Simulation summary

Compound, Symmetry, System, Method, Computed widest gap near the Fermi level [eV], Computed gap between filled and empty levels [eV]
GaB2AsSb2, Cm, "neutral B-on-Ga antisite, 30-atom cell", HSE06@PBE, 1.099, 1.099
LuNbO4, P2/c, "neutral O vacancy (4-fold site), 24-atom cell", WC, 2.129, 0.821